Relaxed structures from a DFT study of an As vacancy near the interface of Al2O3 on As-terminated GaAs(001)

They can include metastable forms and reference structures, such as a clean host or a free molecule. Learned potentials proposed many of the starting structures, and made any amorphous part.

A periodic cell (Al56As55Ga48H4O78, net moment 1 μB), relaxed in r2SCAN:
241
Lattice="11.3358 0 0 0 11.3358 0 -0.0883 -0.3394 31.3893" pbc="T T T"
As 9.579 3.415 0.199
As 3.634 3.524 0.283
As 1.154 6.543 0.32
As 0.867 0.386 0.407
As 7.518 7.274 0.351
H 0.085 5.485 0.534
As 10.314 10.008 0.567
As 4.849 10.13 0.744
As 6.556 0.569 0.94
Ga 8.544 5.275 1.486
Ga 11.175 2.478 1.721
Ga 2.712 5.254 1.735
Ga 5.368 2.66 1.779
Ga 0.036 8.045 1.86
Ga 5.882 8.153 1.908
Ga 2.755 10.991 1.913
Ga 8.568 10.915 2.105
As 7.059 3.932 3.065
As 4.237 6.711 3.102
As 1.332 3.827 3.207
As 9.842 6.653 3.178
As 4.124 1.136 3.317
As 1.442 9.461 3.292
As 9.93 1.111 3.357
As 7.137 9.51 3.482
Ga 8.406 2.532 4.633
Ga 5.645 5.294 4.552
Ga 11.274 5.256 4.619
Ga 2.716 2.503 4.731
Ga 2.864 8.038 4.667
Ga 0.002 10.925 4.689
Ga 5.603 11.005 4.705
Ga 8.539 8.015 4.758
As 4.23 3.907 6.048
As 1.376 1.011 6.125
As 7.053 1.072 6.084
As 9.859 3.873 6.087
As 1.4 6.644 6.061
As 7.032 6.644 6.092
As 4.218 9.522 6.087
As 9.943 9.493 6.105
Ga 11.263 2.411 7.51
Ga 5.622 2.481 7.485
Ga 2.821 5.271 7.513
Ga 8.462 5.268 7.522
Ga 0.017 8.075 7.509
Ga 5.651 8.111 7.496
Ga 2.803 10.931 7.528
Ga 8.486 10.932 7.474
As 4.24 1.03 8.905
As 9.887 0.962 8.947
As 1.379 3.826 8.893
As 7.049 3.857 8.926
As 4.236 6.71 8.926
As 9.896 6.687 8.917
As 1.395 9.5 8.94
As 7.087 9.515 8.911
Ga 2.795 2.418 10.321
Ga 8.447 2.401 10.309
Ga 11.305 5.241 10.313
Ga 5.675 5.31 10.341
Ga 5.681 10.958 10.312
Ga 2.816 8.111 10.36
Ga 8.505 8.109 10.362
Ga 11.287 10.841 10.405
As 1.4 0.958 11.735
As 9.867 3.81 11.701
As 4.228 3.89 11.68
As 1.385 6.653 11.719
As 4.277 9.541 11.725
As 7.085 1.004 11.778
As 7.129 6.686 11.818
As 9.908 9.386 11.905
Ga -0.021 2.404 13.097
Ga 5.64 2.509 13.084
Ga 2.806 5.256 13.125
Ga 8.504 5.192 13.243
Ga 5.668 8.134 13.161
Ga 2.844 10.907 13.168
Ga 8.528 10.941 13.229
Ga 11.261 7.774 13.364
As 4.121 1.25 14.473
As 1.235 3.971 14.469
As 4.213 6.771 14.537
As 1.41 9.388 14.494
As 9.929 1.055 14.61
As 6.973 3.848 14.637
As 6.945 9.652 14.64
Ga 10.532 5.531 14.903
Ga 5.556 -0.056 15.921
Ga 0.091 10.91 15.875
Ga 8.53 2.533 16.046
Ga 2.652 2.594 16.016
Ga 5.431 5.255 15.976
Ga 2.777 8.065 16.08
Ga 8.159 8.611 16.46
H 1.071 5.504 16.766
As 10.107 4.121 16.99
As 10.382 9.069 17.059
As 3.692 10.212 17.174
As 1.806 0.597 17.384
As 7.091 1.086 17.506
As 3.813 4.249 17.504
As 6.908 6.764 17.513
As 2.131 6.095 17.673
H 6.087 2.203 17.79
Al 8.691 5.344 18.495
Al 10.152 9.821 19.313
Al 4.299 10.326 19.509
O 9.692 6.209 19.649
Al 6.393 7.474 19.75
O 8.558 10.263 19.848
O 8.27 4.305 19.999
O 5.388 0.352 20.061
O 10.978 8.347 20.069
O 5.113 8.807 20.064
Al 7.362 0.117 20.247
O 2.759 2.048 20.212
O 2.323 7.651 20.236
O 2.654 10.411 20.196
Al 1.521 0.629 20.343
O 0.139 10.69 20.285
O 5.514 3.31 20.403
Al 1.563 5.987 20.446
Al 1.271 9.16 20.402
Al 4.48 1.85 20.528
O 0.273 2.006 20.544
O 0.346 4.669 20.515
O 5.153 6.322 20.485
O 8.274 1.627 20.558
O 2.852 4.734 20.737
Al 7.284 3.111 20.763
Al 9.899 4.811 20.846
Al 3.986 7.632 20.761
O 7.744 7.854 20.809
Al 1.547 3.335 20.871
Al 9.61 7.486 20.905
Al 4.588 4.743 21.105
Al 10.011 1.693 21.251
O 9.707 3.315 22.022
O 9.686 6.086 22.114
Al 7.85 9.162 22.051
O 7.282 10.868 22.057
O 1.809 0.663 22.222
O 9.599 8.927 22.166
O 1.113 9.15 22.177
O 4.426 1.741 22.302
O 1.336 6.403 22.319
O 10.177 0.406 22.433
Al 10.941 10.127 22.366
O 3.782 7.742 22.492
O 7.032 2.982 22.554
O 1.488 3.477 22.803
O 4.833 4.555 22.833
O 4.214 10.293 22.945
Al 3.433 0.424 22.97
Al 2.05 7.904 22.968
O 6.653 8.516 23.259
Al 4.911 8.831 23.34
Al 5.458 2.679 23.397
Al 8.592 3.107 23.383
Al 1.38 1.835 23.491
Al 1.317 5.123 23.532
Al 7.516 0.252 23.694
Al 9.521 5.985 23.834
O 8.657 1.564 24.152
O 11.168 10.312 24.175
O 6.029 0.965 24.318
O 8.515 4.547 24.362
Al 10.051 0.412 24.474
O 2.76 1.167 24.452
O -0.006 1.759 24.505
O 11.119 5.455 24.512
O 2.72 5.64 24.524
O 8.756 7.42 24.46
O 8.628 10.423 24.525
Al 4.577 5.078 24.573
O 2.032 8.458 24.648
O 4.983 3.35 24.931
Al 6.696 7.677 24.907
O 4.896 8.247 25.003
O 6.289 5.942 25.052
Al 9.109 8.914 25.349
Al 0.763 9.507 25.371
Al 7.532 4.91 25.849
Al 3.432 9.033 25.827
O 4.248 10.618 25.913
Al 5.611 0.394 25.955
Al 2.859 0.561 26.137
Al -0.006 1.997 26.263
Al 10.836 5.102 26.292
Al 2.666 6.057 26.324
O 7.579 8.524 26.301
O 10.717 8.776 26.298
O 1.925 10.335 26.346
O 4.083 5.049 26.439
O 10.313 0.541 26.461
O 9.048 5.634 26.638
Al 4.727 3.414 26.711
O 10.632 3.476 26.686
O 4.452 1.536 26.805
O 1.682 1.842 26.805
O 6.975 0.078 26.906
O 6.559 3.867 26.968
O 1.064 5.65 26.951
O 3.112 7.689 26.965
Al 7.733 8.382 28.03
Al 11.117 8.724 28.111
Al 10.316 0.385 28.239
O 3.779 3.171 28.4
Al 8.876 5.606 28.421
Al 1.648 2.353 28.545
O 7.459 6.712 28.525
Al 6.925 0.147 28.623
O 9.418 8.631 28.638
O 0.191 10.398 28.645
Al 4.425 1.41 28.72
Al 6.806 3.57 28.741
O 1.01 7.629 28.698
O 11.136 1.859 28.754
Al 2.94 7.704 28.762
O 8.482 3.981 28.922
O 10.535 5.45 28.913
Al 1.015 5.738 28.893
O 5.121 -0.238 28.978
O 6.224 1.927 28.98
O 8.795 0.05 29.084
O 2.633 0.915 29.065
O 2.883 5.899 29.07
O 1.085 3.896 29.197
O 7.117 9.548 29.233
O 4.844 7.788 29.284
Al 10.551 3.571 29.387
O 5.649 4.861 29.398
O 2.93 9.434 29.369
Al 3.885 4.489 29.626
Al 1.744 10.76 29.564
Al 4.749 9.548 29.733
Al 6.109 6.56 29.753
Al 8.814 9.784 29.948
H 6.847 0.394 30.872

A periodic cell (Al56As55Ga48H4O78, charge +1), relaxed in r2SCAN:
241
Lattice="11.3358 0 0 0 11.3358 0 -0.0883 -0.3394 31.3893" pbc="T T T"
As 9.576 3.419 0.194
As 3.625 3.521 0.29
As 1.146 6.542 0.321
As 7.517 7.279 0.35
As 0.864 0.391 0.407
H 0.078 5.485 0.548
As 10.313 10.014 0.571
As 4.848 10.137 0.746
As 6.555 0.575 0.939
Ga 8.543 5.282 1.475
Ga 11.176 2.485 1.71
Ga 2.711 5.261 1.73
Ga 5.368 2.665 1.774
Ga 0.035 8.054 1.855
Ga 5.884 8.161 1.904
Ga 2.755 11 1.908
Ga 8.568 10.925 2.102
As 7.058 3.943 3.057
As 4.236 6.721 3.095
As 1.331 3.835 3.202
As 9.838 6.664 3.173
As 4.124 1.145 3.313
As 1.44 9.47 3.287
As 9.931 1.123 3.35
As 7.137 9.52 3.478
Ga 5.644 5.306 4.537
Ga 8.406 2.545 4.616
Ga 11.27 5.267 4.601
Ga 2.716 2.514 4.721
Ga 2.866 8.05 4.652
Ga 0.004 10.94 4.676
Ga 5.602 11.016 4.691
Ga 8.542 8.03 4.75
As 4.229 3.921 6.039
As 1.394 6.659 6.042
As 1.377 1.023 6.119
As 7.053 1.088 6.069
As 9.861 3.882 6.074
As 7.032 6.657 6.081
As 4.217 9.536 6.076
As 9.942 9.515 6.099
Ga 11.265 2.424 7.493
Ga 5.622 2.492 7.465
Ga 2.807 5.283 7.482
Ga 8.466 5.279 7.496
Ga 0.026 8.098 7.486
Ga 5.654 8.129 7.473
Ga 2.806 10.944 7.513
Ga 8.486 10.962 7.456
As 4.241 1.046 8.892
As 9.892 0.982 8.947
As 1.378 3.84 8.882
As 7.058 3.869 8.908
As 4.213 6.736 8.889
As 9.903 6.703 8.888
As 1.397 9.517 8.933
As 7.087 9.542 8.889
Ga 2.795 2.43 10.303
Ga 8.449 2.417 10.301
Ga -0.011 5.286 10.281
Ga 5.633 5.313 10.264
Ga 2.821 8.135 10.347
Ga 8.531 8.147 10.306
Ga 5.687 10.982 10.293
Ga 11.29 10.852 10.397
As 1.391 0.984 11.725
As 9.906 3.848 11.708
As 4.245 3.894 11.656
As 1.41 6.659 11.713
As 7.053 6.769 11.712
As 4.276 9.575 11.708
As 7.102 1.012 11.772
As 9.912 9.381 11.899
Ga 8.212 5.061 12.937
Ga -0.015 2.402 13.128
Ga 5.643 2.506 13.066
Ga 2.845 5.263 13.106
Ga 2.83 10.921 13.146
Ga 5.65 8.181 13.161
Ga 8.535 10.938 13.221
Ga 11.273 7.761 13.342
As 4.141 1.242 14.462
As 1.332 3.923 14.463
As 4.228 6.791 14.521
As 1.412 9.382 14.488
As 9.942 1.039 14.61
As 6.988 3.875 14.644
As 6.968 9.653 14.643
Ga 10.833 5.552 15.069
Ga 5.588 -0.043 15.908
Ga 0.11 10.902 15.886
Ga 8.561 2.529 16.021
Ga 2.71 2.573 16.031
Ga 5.447 5.311 15.986
Ga 2.811 8.095 16.072
Ga 8.187 8.611 16.464
H 1.118 5.582 16.651
As 10.125 4.1 17.003
As 10.412 9.051 17.061
As 3.728 10.226 17.169
As 1.836 0.598 17.375
As 7.096 1.136 17.477
As 3.824 4.288 17.493
As 6.929 6.773 17.525
As 2.142 6.135 17.638
H 6.084 2.256 17.727
Al 8.697 5.336 18.506
Al 10.155 9.822 19.311
Al 4.309 10.322 19.519
O 9.687 6.203 19.661
Al 6.389 7.472 19.77
O 8.556 10.278 19.803
O 8.276 4.285 19.991
O 5.41 0.344 20.064
O 10.965 8.348 20.079
O 5.104 8.795 20.064
O 2.765 2.041 20.213
O 2.307 7.631 20.238
O 2.663 10.401 20.195
O 0.157 10.69 20.242
Al 7.368 0.094 20.301
Al 1.526 0.623 20.358
O 5.512 3.305 20.404
Al 1.264 9.158 20.403
Al 4.486 1.84 20.539
O 0.276 2.001 20.549
O 0.343 4.667 20.526
Al 1.55 5.984 20.519
O 5.149 6.317 20.494
O 8.268 1.612 20.572
O 2.847 4.734 20.743
Al 7.283 3.1 20.769
Al 3.974 7.625 20.768
O 7.739 7.857 20.827
Al 1.547 3.327 20.881
Al 9.895 4.802 20.862
Al 9.605 7.482 20.916
Al 4.585 4.737 21.116
Al 10.014 1.682 21.259
O 9.703 3.304 22.027
O 9.678 6.078 22.125
Al 7.844 9.123 22.113
O 7.294 10.834 22.079
O 1.813 0.657 22.228
O 9.596 8.914 22.183
O 1.106 9.147 22.179
O 4.429 1.73 22.308
O 1.322 6.399 22.35
O 10.187 0.389 22.431
Al 10.933 10.108 22.404
O 3.765 7.737 22.497
O 7.029 2.974 22.558
O 1.485 3.47 22.812
O 4.827 4.546 22.842
O 4.222 10.286 22.934
Al 3.435 0.414 22.982
Al 2.039 7.905 22.989
O 6.633 8.49 23.288
Al 5.457 2.67 23.406
Al 8.588 3.096 23.391
Al 4.892 8.819 23.359
Al 1.376 1.826 23.503
Al 1.31 5.11 23.561
Al 7.516 0.237 23.715
Al 9.514 5.974 23.849
O 8.659 1.549 24.155
O 11.171 10.309 24.197
O 6.027 0.956 24.324
O 8.506 4.534 24.369
Al 10.051 0.405 24.505
O 2.756 1.155 24.46
O -0.01 1.756 24.52
O 11.11 5.439 24.529
O 2.716 5.633 24.538
O 8.752 7.413 24.468
O 8.628 10.405 24.538
Al 4.57 5.066 24.586
O 2.021 8.459 24.663
O 4.975 3.338 24.939
Al 6.67 7.663 24.937
O 4.875 8.232 25.02
O 6.278 5.928 25.065
Al 9.098 8.896 25.373
Al 0.755 9.502 25.4
Al 3.42 9.028 25.85
Al 7.523 4.895 25.859
O 4.243 10.611 25.91
Al 5.606 0.386 25.963
Al 2.855 0.556 26.148
Al -0.009 1.994 26.281
Al 10.826 5.096 26.314
Al 2.663 6.047 26.342
O 7.565 8.51 26.318
O 10.707 8.767 26.316
O 1.923 10.328 26.369
O 10.309 0.533 26.468
O 4.078 5.037 26.451
O 9.035 5.626 26.644
Al 4.721 3.402 26.72
O 10.621 3.469 26.711
O 4.447 1.526 26.813
O 1.682 1.839 26.811
O 6.973 0.067 26.908
O 6.551 3.852 26.976
O 1.06 5.642 26.961
O 3.103 7.681 26.98
Al 7.721 8.371 28.048
Al 11.106 8.71 28.132
Al 10.311 0.374 28.249
O 3.766 3.158 28.409
Al 8.864 5.598 28.427
O 7.447 6.7 28.534
Al 6.919 0.137 28.626
Al 1.655 2.35 28.552
Al 4.42 1.398 28.728
Al 6.8 3.558 28.749
O 1.004 7.619 28.713
O 9.406 8.619 28.654
O 0.182 10.386 28.655
O 11.136 1.846 28.753
Al 2.933 7.695 28.777
O 8.476 3.97 28.925
O 10.528 5.444 28.906
Al 1.009 5.73 28.902
O 5.115 -0.249 28.976
O 6.216 1.916 28.987
O 8.788 0.041 29.09
O 2.63 0.904 29.071
O 2.878 5.889 29.078
O 1.077 3.889 29.202
O 7.106 9.541 29.245
O 4.837 7.779 29.295
Al 10.544 3.561 29.371
O 5.642 4.848 29.407
O 2.925 9.425 29.381
Al 3.877 4.48 29.632
Al 1.739 10.752 29.567
Al 4.746 9.54 29.737
Al 6.099 6.548 29.762
Al 8.805 9.777 29.958
H 6.843 0.402 30.871

A periodic cell (Al56As55Ga48H4O78, charge -1), relaxed in r2SCAN:
241
Lattice="11.3358 0 0 0 11.3358 0 -0.0883 -0.3394 31.3893" pbc="T T T"
As 9.582 3.409 0.19
As 3.644 3.525 0.271
As 1.158 6.535 0.314
As 7.521 7.267 0.346
As 0.869 0.377 0.405
H 0.088 5.477 0.519
As 10.314 9.997 0.559
As 4.851 10.12 0.739
As 6.557 0.559 0.94
Ga 8.544 5.262 1.486
Ga 11.171 2.467 1.721
Ga 2.711 5.242 1.735
Ga 5.367 2.65 1.78
Ga 0.035 8.031 1.859
Ga 5.881 8.139 1.905
Ga 2.755 10.977 1.911
Ga 8.567 10.899 2.105
As 7.059 3.918 3.065
As 4.236 6.696 3.101
As 1.33 3.811 3.204
As 9.843 6.634 3.173
As 4.123 1.121 3.313
As 1.442 9.445 3.289
As 9.929 1.096 3.356
As 7.136 9.492 3.48
Ga 8.403 2.512 4.643
Ga 11.27 5.236 4.626
Ga 5.641 5.276 4.559
Ga 2.711 2.484 4.734
Ga 2.86 8.02 4.674
Ga -0.001 10.906 4.694
Ga 5.599 10.985 4.71
Ga 8.535 7.99 4.758
As 4.223 3.887 6.048
As 1.373 0.992 6.128
As 7.049 1.048 6.088
As 9.855 3.854 6.093
As 1.395 6.623 6.064
As 7.029 6.624 6.095
As 4.215 9.501 6.092
As 9.94 9.463 6.1
Ga 11.257 2.385 7.524
Ga 5.614 2.459 7.491
Ga 2.815 5.248 7.524
Ga 8.456 5.248 7.538
Ga 0.007 8.048 7.523
Ga 5.646 8.086 7.511
Ga 2.794 10.906 7.54
Ga 8.481 10.894 7.477
As 9.884 0.916 8.939
As 4.234 1.006 8.909
As 1.369 3.811 8.902
As 7.038 3.829 8.929
As 4.23 6.684 8.936
As 9.887 6.665 8.934
As 1.388 9.472 8.948
As 7.088 9.48 8.925
Ga 2.784 2.395 10.328
Ga 8.451 2.36 10.292
Ga 11.288 5.214 10.346
Ga 5.673 10.925 10.32
Ga 5.676 5.292 10.363
Ga 2.796 8.07 10.379
Ga 8.501 8.079 10.411
Ga 11.269 10.797 10.43
As 1.392 0.932 11.735
As 9.819 3.775 11.684
As 4.215 3.868 11.687
As 4.262 9.514 11.731
As 7.078 0.978 11.771
As 1.348 6.654 11.753
As 7.137 6.626 11.852
As 9.925 9.34 11.951
Ga 11.295 2.398 13.069
Ga 5.627 2.474 13.083
Ga 2.771 5.232 13.125
Ga 5.662 8.095 13.154
Ga 2.846 10.9 13.185
Ga 8.531 10.92 13.224
Ga 8.548 5.157 13.337
Ga 11.254 7.704 13.534
As 4.116 1.235 14.486
As 1.18 3.965 14.464
As 4.191 6.748 14.54
As 1.414 9.406 14.494
As 9.917 1.057 14.605
As 6.935 3.796 14.634
As 6.931 9.634 14.629
Ga 10.443 5.581 14.881
Ga 5.552 -0.078 15.931
Ga 0.092 10.929 15.872
Ga 2.621 2.601 15.998
Ga 5.408 5.215 15.962
Ga 8.534 2.547 16.056
Ga 2.759 8.062 16.073
Ga 8.14 8.604 16.454
H 1.029 5.492 16.815
As 10.111 4.138 17.005
As 10.339 9.133 17.09
As 3.676 10.208 17.183
As 1.798 0.603 17.401
As 7.111 1.045 17.526
As 3.79 4.233 17.506
As 6.9 6.749 17.501
As 2.118 6.086 17.684
H 6.107 2.155 17.838
Al 8.697 5.351 18.496
Al 10.123 9.829 19.349
Al 4.288 10.335 19.505
O 9.708 6.213 19.649
Al 6.399 7.469 19.731
O 8.263 4.332 20.018
O 8.521 10.222 19.971
O 5.365 0.366 20.062
O 10.976 8.355 20.073
O 5.123 8.82 20.064
Al 7.338 0.154 20.217
O 2.752 2.061 20.218
O 2.328 7.667 20.234
O 2.641 10.42 20.2
Al 1.514 0.64 20.332
O 0.115 10.699 20.323
O 5.516 3.319 20.404
Al 1.571 5.994 20.409
Al 1.267 9.166 20.402
O 8.281 1.645 20.543
Al 4.472 1.866 20.525
O 0.27 2.016 20.548
O 0.353 4.676 20.52
O 5.152 6.328 20.473
O 2.856 4.741 20.739
Al 3.993 7.642 20.749
Al 7.285 3.126 20.764
Al 9.906 4.817 20.84
O 7.753 7.833 20.79
Al 1.549 3.346 20.871
Al 9.615 7.482 20.91
Al 4.59 4.754 21.098
Al 10.01 1.706 21.252
Al 7.868 9.238 21.93
O 9.712 3.325 22.025
O 9.701 6.089 22.115
O 7.254 10.929 22.056
O 1.804 0.675 22.223
O 9.602 8.94 22.165
O 1.117 9.159 22.178
O 4.424 1.757 22.303
O 1.349 6.416 22.31
O 10.168 0.423 22.443
Al 10.946 10.145 22.353
O 3.8 7.757 22.48
O 7.035 2.992 22.554
O 1.493 3.49 22.805
O 4.841 4.57 22.827
Al 3.429 0.439 22.965
Al 2.067 7.916 22.953
O 4.202 10.306 22.956
O 6.686 8.559 23.208
Al 4.943 8.854 23.306
Al 5.461 2.688 23.395
Al 8.594 3.122 23.382
Al 1.382 1.85 23.489
Al 1.328 5.14 23.52
Al 7.516 0.271 23.693
Al 9.532 5.997 23.83
O 8.657 1.586 24.163
O 11.172 10.325 24.168
O 6.03 0.985 24.324
O 8.525 4.562 24.361
Al 10.052 0.428 24.463
O 2.763 1.183 24.451
O -0.003 1.774 24.504
O 11.131 5.469 24.511
O 2.73 5.652 24.518
O 8.76 7.429 24.455
O 8.636 10.452 24.53
Al 4.591 5.098 24.563
O 2.049 8.469 24.636
O 4.989 3.369 24.927
Al 6.734 7.7 24.855
O 6.303 5.965 25.034
O 4.928 8.271 24.971
Al 9.124 8.936 25.326
Al 0.778 9.518 25.353
Al 7.539 4.934 25.842
Al 3.458 9.04 25.799
O 4.257 10.63 25.921
Al 5.618 0.409 25.957
Al 2.864 0.572 26.134
Al 0 2.009 26.259
Al 10.848 5.115 26.287
Al 2.676 6.071 26.313
O 7.593 8.546 26.279
O 10.732 8.785 26.282
O 1.929 10.351 26.333
O 4.097 5.069 26.434
O 10.318 0.557 26.464
O 9.061 5.649 26.634
Al 4.736 3.432 26.705
O 10.646 3.49 26.691
O 4.458 1.552 26.803
O 1.688 1.855 26.804
O 6.981 0.096 26.909
O 1.076 5.664 26.948
O 3.13 7.704 26.948
O 6.568 3.887 26.961
Al 7.742 8.4 28.006
Al 11.127 8.739 28.094
Al 10.324 0.398 28.238
O 3.792 3.189 28.394
Al 8.886 5.625 28.415
Al 1.649 2.363 28.544
O 7.468 6.731 28.512
Al 6.933 0.163 28.625
O 9.428 8.645 28.621
O 0.2 10.411 28.638
Al 4.433 1.429 28.718
Al 6.814 3.588 28.733
O 1.022 7.645 28.686
Al 2.953 7.719 28.745
O 11.143 1.87 28.758
O 8.49 4 28.918
O 10.544 5.467 28.911
Al 1.025 5.754 28.892
O 5.13 -0.219 28.983
O 6.234 1.945 28.976
O 8.804 0.061 29.084
O 2.64 0.929 29.061
O 2.894 5.916 29.064
O 1.093 3.91 29.191
O 7.125 9.557 29.219
O 4.854 7.804 29.269
Al 10.558 3.586 29.386
O 5.658 4.879 29.388
O 2.94 9.448 29.357
Al 3.895 4.505 29.622
Al 1.752 10.771 29.56
Al 6.12 6.577 29.741
Al 4.757 9.561 29.726
Al 8.821 9.789 29.937
H 6.854 0.382 30.872

A periodic cell (Al56As55Ga48H4O78, charge -2, net moment 1 μB), relaxed in r2SCAN:
241
Lattice="11.3358 0 0 0 11.3358 0 -0.0883 -0.3394 31.3893" pbc="T T T"
As 9.605 3.374 0.199
As 3.667 3.53 0.27
As 1.138 6.526 0.304
As 7.498 7.187 0.349
As 1.101 0.486 0.436
H 0.077 5.464 0.53
As 10.248 10.019 0.513
As 4.904 10.108 0.724
As 6.585 0.562 0.933
Ga 8.542 5.219 1.488
Ga 11.257 2.416 1.666
Ga 2.718 5.247 1.723
Ga 5.397 2.642 1.772
Ga 11.303 8.094 1.772
Ga 5.898 8.123 1.897
Ga 2.856 11.02 1.902
Ga 8.578 10.864 2.07
As 7.079 3.895 3.081
As 9.863 6.63 3.148
As 4.242 6.695 3.1
As 1.348 3.805 3.193
As 1.465 9.454 3.222
As 4.194 1.124 3.345
As 9.952 1.079 3.317
As 7.146 9.481 3.478
Ga 5.655 5.272 4.548
Ga 8.446 2.484 4.627
Ga 11.287 5.237 4.602
Ga 2.849 8.033 4.641
Ga 0.029 10.897 4.644
Ga 2.736 2.482 4.721
Ga 8.558 7.98 4.735
Ga 5.638 10.974 4.725
As 4.242 3.883 6.049
As 1.389 0.983 6.109
As 7.09 1.038 6.097
As 9.877 3.85 6.083
As 1.41 6.623 6.053
As 7.048 6.621 6.087
As 4.222 9.494 6.085
As 9.969 9.46 6.078
Ga 11.279 2.38 7.506
Ga 5.639 2.452 7.481
Ga 2.831 5.25 7.511
Ga 8.474 5.241 7.523
Ga 0.023 8.046 7.506
Ga 5.66 8.082 7.496
Ga 2.808 10.903 7.525
Ga 8.516 10.882 7.47
As 9.909 0.911 8.937
As 4.251 1.002 8.903
As 1.386 3.807 8.895
As 7.057 3.826 8.927
As 4.248 6.681 8.932
As 9.903 6.663 8.927
As 1.403 9.469 8.943
As 7.108 9.475 8.918
Ga 2.802 2.394 10.318
Ga 8.471 2.355 10.283
Ga 11.303 5.21 10.334
Ga 5.692 10.921 10.308
Ga 5.692 5.289 10.356
Ga 2.813 8.069 10.37
Ga 8.516 8.074 10.403
Ga 11.289 10.795 10.426
As 1.41 0.932 11.734
As 9.835 3.772 11.681
As 4.229 3.866 11.686
As 1.363 6.652 11.747
As 4.279 9.513 11.727
As 7.094 0.976 11.768
As 7.152 6.624 11.852
As 9.938 9.338 11.95
Ga -0.026 2.397 13.066
Ga 5.643 2.472 13.079
Ga 2.782 5.229 13.121
Ga 5.677 8.095 13.152
Ga 2.865 10.901 13.179
Ga 8.544 10.919 13.222
Ga 8.563 5.156 13.333
Ga 11.27 7.705 13.525
As 4.131 1.235 14.486
As 1.19 3.966 14.466
As 4.203 6.748 14.539
As 1.431 9.407 14.49
As 9.929 1.058 14.607
As 6.947 3.797 14.633
As 6.943 9.634 14.634
Ga 10.454 5.59 14.878
Ga 5.563 -0.076 15.935
Ga 0.105 10.925 15.868
Ga 2.632 2.6 15.995
Ga 5.416 5.214 15.961
Ga 8.545 2.552 16.056
Ga 2.771 8.063 16.072
Ga 8.155 8.608 16.459
H 1.045 5.496 16.812
As 10.114 4.15 17.01
As 10.362 9.12 17.083
As 3.685 10.212 17.189
As 1.807 0.606 17.401
As 7.114 1.058 17.53
As 3.799 4.232 17.508
As 6.898 6.759 17.511
As 2.129 6.088 17.689
H 6.107 2.169 17.829
Al 8.692 5.354 18.502
Al 10.131 9.838 19.335
Al 4.284 10.346 19.515
O 9.695 6.221 19.658
Al 6.386 7.482 19.738
O 8.535 10.249 19.927
O 8.256 4.335 20.026
O 5.362 0.376 20.069
O 10.967 8.364 20.079
O 5.111 8.828 20.072
Al 7.345 0.153 20.219
O 2.743 2.068 20.227
O 2.315 7.673 20.242
O 2.639 10.427 20.21
Al 1.507 0.647 20.345
O 0.12 10.707 20.307
O 5.508 3.328 20.413
Al 1.562 5.999 20.427
Al 1.258 9.176 20.41
Al 4.464 1.874 20.532
O 0.342 4.683 20.531
O 5.139 6.34 20.481
O 8.272 1.651 20.56
O 0.261 2.022 20.558
Al 7.277 3.131 20.776
O 2.846 4.745 20.751
Al 3.979 7.654 20.76
O 7.737 7.853 20.801
Al 1.537 3.35 20.889
Al 9.895 4.825 20.853
Al 9.602 7.495 20.913
Al 4.581 4.764 21.108
Al 10.002 1.709 21.265
O 9.703 3.33 22.036
Al 7.845 9.217 21.984
O 9.687 6.1 22.122
O 7.257 10.915 22.056
O 1.794 0.684 22.234
O 9.586 8.943 22.169
O 1.101 9.165 22.186
O 4.412 1.77 22.308
O 1.337 6.419 22.322
O 10.162 0.42 22.446
Al 10.928 10.141 22.374
O 3.778 7.768 22.491
O 7.026 3.001 22.565
O 1.475 3.493 22.823
O 4.833 4.587 22.834
O 4.204 10.321 22.942
Al 3.421 0.45 22.975
Al 2.046 7.921 22.971
O 6.656 8.553 23.228
Al 4.914 8.862 23.325
Al 5.452 2.695 23.404
Al 8.587 3.127 23.396
Al 1.366 1.85 23.513
Al 1.314 5.146 23.541
Al 7.506 0.273 23.695
Al 9.524 6.008 23.841
O 8.647 1.584 24.164
O 11.147 10.312 24.185
O 6.017 0.992 24.315
O 8.513 4.573 24.363
Al 10.036 0.421 24.494
O 2.755 1.185 24.46
O -0.018 1.755 24.526
O 11.12 5.486 24.521
O 2.716 5.661 24.533
O 8.754 7.443 24.457
O 8.615 10.447 24.531
Al 4.576 5.107 24.574
O 2.026 8.479 24.648
O 4.967 3.376 24.928
Al 6.704 7.705 24.876
O 6.291 5.971 25.04
O 4.9 8.276 24.986
Al 9.109 8.937 25.35
Al 0.754 9.52 25.383
Al 7.534 4.944 25.85
Al 3.43 9.054 25.822
O 4.241 10.639 25.917
Al 5.6 0.418 25.952
Al 2.849 0.587 26.153
Al -0.034 2.003 26.292
Al 10.835 5.125 26.305
Al 2.665 6.072 26.342
O 7.567 8.545 26.281
O 10.712 8.792 26.313
O 1.917 10.36 26.34
O 4.095 5.081 26.437
O 10.294 0.536 26.478
O 9.047 5.667 26.64
Al 4.726 3.441 26.71
O 10.599 3.494 26.651
O 4.45 1.564 26.792
O 1.669 1.881 26.788
O 6.971 0.104 26.89
O 6.565 3.883 26.947
O 1.064 5.661 26.961
O 3.109 7.712 26.96
Al 7.71 8.383 28.008
Al 11.099 8.745 28.144
Al 10.298 0.371 28.267
O 3.777 3.196 28.385
Al 8.872 5.628 28.426
Al 1.641 2.365 28.535
O 7.442 6.715 28.509
Al 6.918 0.168 28.609
O 9.384 8.643 28.624
Al 4.425 1.436 28.712
O 11.117 1.872 28.718
Al 6.81 3.587 28.724
O 1.007 7.649 28.705
O 0.2 10.414 28.671
Al 2.946 7.726 28.764
O 8.484 3.997 28.913
O 10.532 5.461 28.907
Al 1.013 5.756 28.93
O 5.121 -0.205 28.973
O 2.645 0.924 28.988
O 6.227 1.949 28.957
O 8.76 0.022 29.082
O 2.884 5.912 29.054
O 1.075 3.901 29.193
O 7.041 9.53 29.193
O 4.84 7.782 29.27
Al 10.541 3.58 29.401
O 5.645 4.864 29.356
O 2.959 9.453 29.36
Al 3.888 4.505 29.624
Al 1.778 10.788 29.587
Al 4.803 9.552 29.708
Al 6.097 6.552 29.752
Al 8.726 9.746 29.986
H 6.89 0.398 30.867
